Simulation summary

Crystal & System & Functional & Remark & Result \\
\hline
α-cristobalite SiO₂(101) with an F coverage of 4.9 nm⁻² & etch step (*O)2SiF2 + HF(g) + H2O(g) → (*O)SiF3 + *OH + H2O(g) (HF breaking the Si-O back bond, with H2O as the proton's relay; once the site has reacted with 1 HF), surface unit cell of 1.63 nm² & transition-state theory on ωB97M-V//r2SCAN+rVV10 & r2SCAN+rVV10 missed its lab check on barriers & lg(k/s⁻¹) at 25 °C, reactant already adsorbed -1.5; lg(k/s⁻¹) at 250 °C, reactant already adsorbed 3.6; lg(k/s⁻¹) at 600 °C, reactant already adsorbed 6.2 \\
(111)-oriented silicon in which every top surface atom carries one H atom & etch step (*Si)GeHF2 + HF(g) + H2O(g) → *SiH + GeHF3(g) + H2O(g) (HF breaking the last Ge-Si back bond, with H2O as the proton's relay), 1.15 nm² supercell & transition-state theory on r2SCAN+rVV10 & this method missed its lab check on barriers & log10 of the rate constant in s⁻¹ for passage from the adsorbed state through the TS at 25 °C -15.9; log10 of the rate constant in s⁻¹ for passage from the adsorbed state through the TS at 250 °C -4.3; log10 of the rate constant in s⁻¹ for passage from the adsorbed state through the TS at 600 °C 1.8 \\
otherwise clean silicon (001) surface with 2×1 periodicity and a single germanium atom immediately below the reaction site & reaction SiH2* → SiH* + H* (decomposition of an adsorbed fragment; the group's H moves to a surface Si atom that is two bonds from its site) bridging the two atoms of one dimer (Si and Si), surface cell area 2.36 nm² & transition-state theory on r2SCAN+rVV10 & this method missed its lab check on barriers; the path was followed in a higher electronic state & log10[k(400 °C)/s⁻¹] 5.5; log10[k(600 °C)/s⁻¹] 7.2; log10[k(800 °C)/s⁻¹] 8.3; log10[k(1000 °C)/s⁻¹] 9.1 \\